{"formula": "Ga2AlInTeSe3", "sg": "Cm, #8", "case": "+0.8% biaxial strain in the (100) plane", "xc": "HSE06+D3(BJ)", "calculated minimum direct band gap [eV]": 1.281, "E_strained − E_unstrained [meV/atom]": 1.067, "mean in-plane normal stress in the tension-positive convention [GPa]": 0.808}